DFT results

| crystal | space group | system | method | remark | result |
|---|---|---|---|---|---|
| alpha-Al2O3 | R-3c | Cl on O's site next to F on O's site, charge +1, spin 1/2, about C1 symmetry, nucleus: O with 4 Al at 1.87 to 1.99 Å, 3.9 Å from the atom with the most spin | r2SCAN on HSE06 geometries | this charge is never the stable one; the sign means little, as η is near 1 | ¹⁷O quadrupole coupling constant 2.52 MHz |
| monoclinic HfO2 | No. 14 | W substitutional on Hf complexed with a Lu substitutional on Hf (W_Hf–Lu_Hf), charge 0, spin 1/2, about C1 symmetry, nucleus: O with 1 W at 1.96 Å, 1 Hf at 2.04 Å and 1 Lu at 2.17 Å, 1.96 Å from the atom with the most spin | r2SCAN on HSE06 geometries | - | ¹⁷O quadrupole coupling constant -2.84 MHz; site spin magnetisation (Voronoi-cell integration) 0.028 electrons |